DFT results

cubic LuZrRu₂ (space group Fm3̄m, no. 225)
functional: DFT (r2SCAN)
rigidity modulus: 78 GPa
Young's modulus of elasticity: 203 GPa

hexagonal Na₃Ca₃AlSb₄ (space group P6₃mc, no. 186)
functional: HSE06+D3
theoretical Eg: 0.85 eV

Pt3Tl2 (space group P63/mmc), (0001) surface
functional: the study of adsorption in HSE06+D4 (starting from r2SCAN's structures)
HSE06+D4 adsorption energy of hydrogen: -1.02 eV
adsorption energy E_ads of CO calculated using HSE06 with the D4 dispersion correction: -2.37 eV
hydrogen adsorption energy minus CO adsorption energy from HSE06 with the D4 dispersion correction: 1.35 eV

LaRh3Ga2 (space group P6/mmm)
functional: DFT (r2SCAN)
theoretical Eg: 0.00 eV

Sr2Bi2Se5 (space group P-3m1)
functional: r2SCAN+rVV10
compression modulus: 38 GPa

monoclinic V₂O₃(SeO₄)₂ (space group C2/c, no. 15)
functional: hybrid DFT (HSE06)
remark: without LO-TO splitting
highest optical phonon frequency at Γ: 1156 1/cm

Ag8Cu8Hg8MnGe7S32 (space group I-4)
functional: hybrid DFT (HSE06)
theoretical Eg: 0.00 eV

CuNbO3 (space group C2/m), Ru on Cu's site
functional: r2SCAN, against HSE06's band edges
depth of the donor charge transition level from the CBM: 0.97 eV
acceptor energy level EA measured from the top of the valence band: 1.69 eV
deepest defect level measured from the nearest band edge: 1.01 eV
defect-related photoluminescence (PL) peak energy: 0.86 eV
classical capture barrier height in the configuration coordinate diagram: 0.56 eV

cubic V (space group Pm3̄n, no. 223), spin-restricted
functional: r2SCAN+rVV10
mass per unit volume: 6.30 g/cm³
cohesive energy: 4.89 eV/atom
D(EF): 0.845 per eV per atom
lab value: V (bcc, Im-3m): density = 6.02 g/cm³, cohesive energy = 123 kcal/mol (heat of sublimation)

rhombohedral Mg₃Al₂Se₆ (space group R3, no. 146)
functional: r2SCAN+rVV10
magnetic moment per atom: 0.00 Bohr magnetons per atom

2H-MoS₂ (space group P6₃/mmc, no. 194)
functional: an optimally tuned hybrid with spin-orbit coupling
theoretical Eg: 1.31 eV

monoclinic HfZr₄C₄ (space group C2/m, no. 12)
functional: DFT (r2SCAN)
enthalpy of formation: -0.96 eV/atom

tetragonal Zr₅TaSi₄ (space group P4/m, no. 83)
functional: DFT (r2SCAN)
remark: 29% if the elements aren't told apart
relative area of the most exposed facet family in the Wulff construction: 22 %

hexagonal CoRu₇ (space group P6̄m2, no. 187)
functional: DFT (r2SCAN)
Wulff shape elongation: 1
equilibrium morphology flatness: 1.07
mean specific surface energy of the Wulff polyhedron: 3.05 J m⁻²
energy of formation for a particle 5 nanometres in size: 0.389 eV/atom
Wulff shape sphericity Ψ: 0.96

hexagonal Sc₃CuAl₃Si₂ (space group P6̄2m, no. 189)
functional: DFT (r2SCAN)
magnetic moment per atom: 0.00 Bohr magnetons per atom

cubic Tb₃Ni₆Al₂ (space group Im3̄m, no. 229)
functional: DFT (r2SCAN)
mass per unit volume: 8.38 g/cm³
E_hull (compound itself excluded from the hull): -15 meV per atom
D(EF): 0.59 per eV per atom

MgAuIn (space group F-43m), (111) surface
functional: r2SCAN+rVV10
specific surface energy: 0.93 J m⁻²

Sr3SnV12O32 (space group Cm)
functional: r2SCAN+U
mass per unit volume: 3.67 g/cm³
E_hull (compound itself excluded from the hull): 50 meV per atom

orthorhombic Ba₈Sr₈ThTi₁₅O₄₈ (space group Imm2, no. 44), (100)-oriented surface
functional: DFT (r2SCAN)
remark: perhaps lowered by a distortion
specific surface energy: 1.40 J m⁻²

triclinic PdZn₇Ge₈As₁₂P₄ (space group P1, no. 1)
functional: DFT (r2SCAN)
average volume per atom: 21.8 Å³/atom

orthorhombic Sr₂SiO₄, (010)-oriented surface
functional: r2SCAN+rVV10
specific surface energy: 1.12 J m⁻²

tetragonal Hf₂Cu₂Ga₃ (space group I4/mmm, no. 139), (110)-oriented surface
functional: DFT (r2SCAN)
remark: on (110), with the saddle 0.52 eV below the gas
DFT-r2SCAN reaction barrier for H₂O dissociation starting from the free molecule and clean surface: 0.00 eV

cubic U₃Ge (space group Pm3̄m, no. 221)
functional: DFT (r2SCAN)
average volume per atom: 19.7 Å³/atom

Zr6O2N (space group Pnnm), (011) surface
functional: RPBE
DFT (RPBE) adsorption energy for H*: -0.832 eV

LaAsTe (space group Pnma)
functional: r2SCAN+rVV10
Wulff shape elongation: 1.09
equilibrium morphology flatness: 1.071
relative area of the most exposed facet family in the Wulff construction: 24 %
mean specific surface energy of the Wulff polyhedron: 0.85 J m⁻²
energy of formation for a particle 5 nanometres in size: -1.334 eV/atom
Wulff shape sphericity Ψ: 0.96

Ag3AuS2 (space group R-3m), (10-11) surface
functional: DFT (r2SCAN)
remark: may be polar
specific surface energy: 0.83 J m⁻²

CuGeAsS (space group R3m)
functional: r2SCANh
enthalpy of formation: -0.29 eV/atom

Sr2MgWO6 (space group I4/m)
functional: hybrid DFT (HSE06)
HSE06 minimum same-k energy spacing from the lowest conduction band to the next near the conduction band minimum (up to 5 eV): 0.03 eV

monoclinic La₅Al₂ (space group C2/c, no. 15), (113̄)-oriented surface
functional: DFT (r2SCAN)
specific surface energy: 0.87 J m⁻²

orthorhombic SrSCl (space group Immm, no. 71)
functional: G0W0 with spin-orbit coupling
theoretical Eg: 4.41 eV

hexagonal Ti₄SiN₂ (space group P6₃/mmc, no. 194), (202̄1)-oriented surface
functional: DFT (r2SCAN)
specific surface energy: 1.88 J m⁻²

KAgCO3 (space group Ibca)
functional: hybrid DFT (HSE06)
theoretical Eg^dir: 3.82 eV
theoretical Eg (with SOC): 3.79 eV